Computed values

ordered AlP₀.₈As₀.₂ (space group R3m), V_Al[0] defect (site 3 of 5), 70-atom supercell
functional: PBE
mean outward NN displacement Δr around the defect: 0.015 Å
largest displacement of a host atom: 0.036 Å

ordered Sn₀.₁Ge₀.₉ (space group Cm), V_Ge[0] defect (site 2 of 9), 30-atom supercell
functional: r2SCAN
mean outward NN displacement Δr around the defect: -0.529 Å
largest displacement of a host atom: 2.143 Å

Zr2InC MAX phase (space group P63/mmc), neutral In vacancy, 32-atom cell
functional: PBEsol
mean outward NN displacement Δr around the defect: -0.002 Å
largest displacement of a host atom: 0.029 Å

B20 RhGe (space group P213), neutral Ge vacancy, 32-atom cell
functional: r2SCAN
mean outward NN displacement Δr around the defect: -0.063 Å
largest displacement of a host atom: 0.249 Å

TiVC2 (space group P4/mmm), neutral C vacancy (next to 4 Ti and 2 V), 32-atom cell
functional: PBEsol
mean outward NN displacement Δr around the defect: 0.086 Å
largest displacement of a host atom: 0.146 Å

LaNi₂B₂C (space group I4/mmm), V_B[0] defect, 30-atom supercell
functional: PBEsol
mean outward NN displacement Δr around the defect: 0.012 Å
largest displacement of a host atom: 0.054 Å

Nb2Se3Te (space group P3m1), neutral Te-on-Se antisite (site 1 of 3), under +1% of biaxial strain in the (0001) plane, 24-atom cell
functional: PBE+D3(BJ)
mean outward NN displacement Δr around the defect: 0.116 Å
largest displacement of a host atom: 0.126 Å

GeSi2O6 (space group C2), neutral O vacancy (site 1 of 3), 36-atom cell
functional: PBEsol
mean outward NN displacement Δr around the defect: -0.282 Å
largest displacement of a host atom: 0.427 Å

Si2GeSn (space group P3m1), neutral Ge-on-Si antisite (next to 1 Ge and 3 Si), 36-atom cell
functional: PBE
mean outward NN displacement Δr around the defect: 0.051 Å
largest displacement of a host atom: 0.051 Å

WO3 (space group P-421m), neutral W vacancy, 32-atom cell
functional: PBE
mean outward NN displacement Δr around the defect: -0.284 Å
largest displacement of a host atom: 1.641 Å

Pt4Ge3Si3 (space group P-6m2), neutral Ge vacancy (6-fold site), 30-atom cell
functional: PBE
mean outward NN displacement Δr around the defect: 0.024 Å
largest displacement of a host atom: 0.054 Å

Cs2PtF6 (space group Fm-3m), neutral F vacancy, 36-atom cell
functional: PBEsol
mean outward NN displacement Δr around the defect: -0.127 Å
largest displacement of a host atom: 0.159 Å

ordered Ga₀.₅Al₀.₅Sb (space group P4̄m2), Al_Ga[0] defect, 32-atom supercell
functional: PBEsol
mean outward NN displacement Δr around the defect: 0.015 Å
largest displacement of a host atom: 0.016 Å

Nb3Ti5Si8 (space group Cmmm), neutral Ti vacancy (site 3 of 3), 32-atom cell
functional: r2SCAN
mean outward NN displacement Δr around the defect: -0.086 Å
largest displacement of a host atom: 0.188 Å

ordered Sn₀.₂₅Ge₀.₅Si₀.₂₅O₂ (space group P2), Si_Ge[0] defect (site 1 of 2), 24-atom supercell
functional: PBEsol
mean outward NN displacement Δr around the defect: -0.074 Å
largest displacement of a host atom: 0.091 Å

ordered CuIn₀.₅Al₀.₅O₂ (space group P3̄m1), Al_Cu[0] defect, 32-atom supercell
functional: PBEsol
mean outward NN displacement Δr around the defect: -0.070 Å
largest displacement of a host atom: 0.166 Å